[the RPA on the volume (on r2SCAN's orbitals)] Ti3SiN2 [P63/mmc]: RPA equilibrium volume = 11.35 Å³ per atom